DFT results

Compound  Symmetry  System  Functional  Result
Nb2TaTiN4  P4/mmm  at 4.5 GPa  DFT (PBEsol)  density of states within about 0.2 eV of the Fermi level 0.438 states/eV per atom
hafnium nitride  P63/mmc  +2.4% uniaxial strain along [0001]  LAK  density of states within about 0.2 eV of the Fermi level 0.277 states/eV per atom; energy relative to the unstrained cell 10.11 meV/atom; uniaxial stress, positive in tension 12.12 GPa
NbW2Ge3Si3  I4mm  -2% biaxial strain in the (100) plane  r²SCAN+rVV10  density of states within about 0.2 eV of the Fermi level 0.221 states/eV per atom
Si3GeSn2  Imm2  +3% uniaxial strain along [010], other dimensions held  DFT (PBEsol)  density of states within about 0.2 eV of the Fermi level 0.121 states/eV per atom; energy relative to the unstrained cell 7.441 meV/atom; uniaxial stress, positive in tension 3.101 GPa
AlTiC2  P4/mmm  -  DFT (PBE)  density of states within about 0.2 eV of the Fermi level 0.524 states/eV per atom; mean Fermi velocity 4.259 10⁵ m/s
SnPbO2Se  I4mm  -  DFT (PBEsol)  density of states within about 0.2 eV of the Fermi level 0.411 states/eV per atom
ZnHgOsCr  P4mm  at 8 GPa  DFT (PBEsol)  density of states within about 0.2 eV of the Fermi level 0.903 states/eV per atom; mean Fermi velocity 2.649 10⁵ m/s; spin polarisation near the Fermi level 50.06 %; largest spin moment on one atom 2.901 μB
NiPd2RuGe4  Pm  -  r²SCAN+rVV10  density of states within about 0.2 eV of the Fermi level 0.266 states/eV per atom
hcp magnesium  P63/mmc  +0.75% uniaxial strain along [11-20]  DFT (PBE)  density of states within about 0.2 eV of the Fermi level 0.426 states/eV per atom
CoRu3Ni2Si3  I-4m2  -  AM05  density of states within about 0.2 eV of the Fermi level 1.168 states/eV per atom; spin polarisation near the Fermi level -16.79 %; largest spin moment on one atom 0.767 μB
tetragonal tungsten disilicide  I4/mmm  -  rSCAN  density of states within about 0.2 eV of the Fermi level 0.078 states/eV per atom
antiperovskite PdCu3N  -  +3% biaxial strain in the (110) plane, other dimensions held  WC  density of states within about 0.2 eV of the Fermi level 0.115 states/eV per atom; energy relative to the unstrained cell 21.66 meV/atom
VMoSe2Te2  P3m1  on the lattice of WMoSe2Te2  vdW-DF-cx  density of states within about 0.2 eV of the Fermi level 0.242 states/eV per atom; spin polarisation near the Fermi level -35.73 %; largest spin moment on one atom 0.949 μB
ZrMoSi2  Pmm2  on the lattice of TiMoSi2  SCAN  density of states within about 0.2 eV of the Fermi level 0.385 states/eV per atom; mean Fermi velocity 6.438 10⁵ m/s
RhRu  C2  at 12 GPa  LAK  density of states within about 0.2 eV of the Fermi level 0.873 states/eV per atom
Co3LuB2  P6/mmm  on the lattice of LuOs3B2  DFT (PBE)  density of states within about 0.2 eV of the Fermi level 0.552 states/eV per atom; spin polarisation near the Fermi level -1.75 %; largest spin moment on one atom 0.304 μB
Cu3GeO4  Cm  -  rev-vdW-DF2  density of states within about 0.2 eV of the Fermi level 0.525 states/eV per atom
Hf5Sr  P2/m  +1.5% uniaxial strain along [010]  DFT (PBEsol)  density of states within about 0.2 eV of the Fermi level 1.231 states/eV per atom; energy relative to the unstrained cell 1.886 meV/atom; uniaxial stress, positive in tension 1.692 GPa
NiAs-type PtSb  P63/mmc  -  r2SCAN meta-GGA  density of states within about 0.2 eV of the Fermi level 0.432 states/eV per atom; mean Fermi velocity 8.119 10⁵ m/s
FeNbSe4  P2/m  -  rev-vdW-DF2  density of states within about 0.2 eV of the Fermi level 0.548 states/eV per atom; spin polarisation near the Fermi level -46.54 %; largest spin moment on one atom 0.843 μB
Mg2GeZnO4  P4/mmm  -  r2SCAN meta-GGA  density of states within about 0.2 eV of the Fermi level 0.051 states/eV per atom
Ni2Zn2SbAs  P4mm  -1% uniaxial strain along [001]  optB88-vdW  density of states within about 0.2 eV of the Fermi level 0.440 states/eV per atom
GaIn2PAs2  Immm  -  r2SCAN meta-GGA  density of states within about 0.2 eV of the Fermi level 0.508 states/eV per atom
alpha-tantalum  -  +1.5% biaxial strain in the (001) plane, other dimensions held  DFT (PBE)  density of states within about 0.2 eV of the Fermi level 1.347 states/eV per atom; mean Fermi velocity 5.892 10⁵ m/s